Simulation summary

r2SCAN run on Ca6Ge2O (space group No. 14) finished: single-crystal elastic constant C44 = 38.8 GPa, single-crystal elastic constant C55 = 35.1 GPa, single-crystal elastic constant C66 = 31.1 GPa, single-crystal elastic constant C15 = 0.3 GPa, single-crystal elastic constant C25 = -0.7 GPa, single-crystal elastic constant C35 = 0.1 GPa
r2SCAN run on BaCo2Ga9 (space group No. 191) finished: Co NQCC (absolute value) = 18.2 MHz, position of the highest-frequency peak in the cobalt NQR spectrum = 3.90 MHz
r2SCAN+rVV10 run on AsCsGeTe3 (space group No. 11) finished: Cs 5p orbital occupancy per atom = 6.0, cesium 5p band centre (filled states only, valence band top at zero) = -9.22 eV, Ge 4s orbital occupancy per atom = 1.7, germanium 4s band centre (filled states only, valence band top at zero) = -7.51 eV, Ge 4p orbital occupancy per atom = 2.3, germanium 4p band centre (filled states only, valence band top at zero) = -3.53 eV
r2SCAN run on Ba3ScTi2O9 (space group P-3m1) finished: R(450 nm) = 16 %, R(550 nm) = 14 %, R(633 nm) = 13 %, R(650 nm) = 13 %
r2SCAN+U run on Co3O12Pd4Sr (space group No. 204) finished: mean Sr Bader volume = 14.7 Å³, mean Co Bader volume = 9.2 Å³, mean Pd Bader volume = 11.2 Å³, mean O Bader volume = 10.6 Å³
r2SCAN run on Sc5PtZn4 (space group P4/mmm) finished: real relative permittivity (n² − k²) at 633 nm = -0.62, ε″(633 nm) = 14
r2SCAN run on B2LuRu3 (space group No. 191) finished: CIE L* = 74, CIE a* = 11, CIE 1976 b* coordinate = 4, C* = 11
r2SCAN run on O6PtRhSb (space group No. 163) finished: Pt 5d orbital occupancy per atom = 7.6, platinum 5d band centre (filled states only, valence band top at zero) = -4.40 eV, Rh 4d orbital occupancy per atom = 7.2, rhodium 4d band centre (filled states only, valence band top at zero) = -2.36 eV, Sb 5s orbital occupancy per atom = 0.7, antimony 5s band centre (filled states only, valence band top at zero) = -9.09 eV
r2SCAN run on AgBa5Pd2 (space group No. 140) finished: plasma energy = 1.61 eV, Fermi-surface rms average of vF = 2.42 ×10⁵ m/s, bulk resistivity × electron mean free path = 49.9 ×10⁻¹⁶ Ω m², lowest Drude plasma frequency = 1.37 eV, ħω_p (max) = 2.01 eV, product of bulk resistivity and mean free path (ρ0λ) along the optimal axis = 32.5 ×10⁻¹⁶ Ω m²
HSE06 run on Sr2CeN2Cl2 (space group I4/mmm) finished: computed band gap = 2.64 eV
r2SCAN run on Ga2O7Si2 (space group No. 14) finished: single-crystal elastic constant C11 = 253 GPa, single-crystal elastic constant C12 = 125 GPa, single-crystal elastic constant C13 = 84.1 GPa, single-crystal elastic constant C22 = 246 GPa, single-crystal elastic constant C23 = 80.6 GPa, single-crystal elastic constant C33 = 173 GPa
r2SCAN run on InRh2SbTa2 (space group No. 122) finished: average volume per atom = 19.4 Å^3/atom